TASK predicts that V_O near the interface of an amorphous Al2O3 layer on bixbyite In2O3(001) (at a depth of 4.1 Å in amorphous Al2O3 from interface 2, 3-fold coordinated by Al) (remark: one site in one model; one charge is only metastable; the same calculation in HSE06 missed its lab check) has a transition level above valence band of bixbyite In2O3 (+1/0) of 3.33 eV.